Calculated properties

At the ωB97X-D3(BJ) level, the gas-phase protolysis Pt(CH3)3Cp + CH3OH → Pt(CH3O)(CH3)3 + CpH shows a Pt-C distance (reacting bond in the first reactant) of 2.32 Å, a Pt-C Mayer bond order (reacting bond in the first reactant) of 1.37, a Hirshfeld charge on the Pt in the first reactant of 0.49 e, a H-O distance (reacting bond in the second reactant) of 0.96 Å and a H-O Mayer bond order (reacting bond in the second reactant) of 0.98.
At the ωB97X-D3(BJ) level, the gas-phase protolysis Pt(CH3)3Cp + HCl → Pt(CH3)3Cl + CpH shows a Pt-C distance (reacting bond in the first reactant) of 2.32 Å, a Pt-C Mayer bond order (reacting bond in the first reactant) of 1.37, a Hirshfeld charge on the Pt in the first reactant of 0.49 e, a H-Cl distance (reacting bond in the second reactant) of 1.28 Å and a H-Cl Mayer bond order (reacting bond in the second reactant) of 0.99.
At the ωB97X-D3(BJ) level, the transition state of the gas-phase protolysis Pt(CH3)CpCl2 + HCl → PtCpCl3 + CH4 (singlet-state reaction) shows a Pt-C distance (breaking bond) of 2.83 Å, a Pt-C Mayer bond order (breaking bond) of 0.22, a H-Cl distance (breaking bond) of 2.62 Å, a H-Cl Mayer bond order (breaking bond) of 0.03, a Pt-Cl distance (forming bond) of 3.64 Å and a Pt-Cl Mayer bond order (forming bond) of 0.16.
According to ωB97X-D3(BJ), the transition state of the gas-phase silylation Pt(CH3)2(cod) + SiH2Cl2 → Pt(SiHCl2)(CH3)(cod) + CH4 (singlet path, step 2 of 2; cod: 1,5-cyclooctadiene) has a Pt-C distance (bond that the reaction breaks) of 2.26 Å, a Pt-C Mayer bond order (bond that the reaction breaks) of 0.58, a H-Si distance (bond that the reaction breaks) of 2.80 Å, a H-Si Mayer bond order (bond that the reaction breaks) of 0.04, a Pt-Si distance (bond that the reaction forms) of 2.36 Å and a Pt-Si Mayer bond order (bond that the reaction forms) of 0.75.
According to ωB97X-D3(BJ), the transition state of the gas-phase protolysis Pt(CH3)(cod)(OH) + H2O → Pt(cod)(OH)2 + CH4 (singlet path; cod: 1,5-cyclooctadiene) has a Pt-C distance (breaking bond) of 2.44 Å, a Pt-C Mayer bond order (breaking bond) of 0.45, a H-O distance (breaking bond) of 1.25 Å, a H-O Mayer bond order (breaking bond) of 0.45, a Pt-O distance (forming bond) of 2.26 Å and a Pt-O Mayer bond order (forming bond) of 0.37.